DFT results

A surface O atom (bonded to 2 Ti, and to Hf of the adsorbate; level with the adsorbate-free surface's top heavy atom; one of 2 alike) beside the adsorbed product of the step HfCl4 → HfCl3* + Cl* on bare r-TiO2(110) (rutile phase) (coverage 0.87 per nm²) was studied in r2SCAN ΔSCF on r2SCAN+rVV10 geometries (remark: its lab check passed, but had no case like this; the product may have lower forms), where its O 1s XPS binding energy referred to the vacuum level of the surface before adsorption and calibrated to a single measured peak equals 535.94 eV, its E_B(O 1s) − E_B(substrate O 1s) equals -0.12 eV, its initial-state O 1s chemical shift referenced to the substrate signal equals -0.35 eV and its final-state term of ΔE_B(O 1s) relative to the substrate peak equals 0.23 eV. Within vdW-DF2, H2O2 adsorbed on a bare CoSi2(111) slab with a Si-Co-Si surface trilayer (coverage 0.91 per nm², reacted: split into OH (on Si) and OH (on Co and Si), 1 O-O bond opened) (remark: not checked against measurements; other products may be lower) is found to have an adsorption energy of the reacted state relative to the gas-phase molecule (negative if exothermic) of -5.13 eV.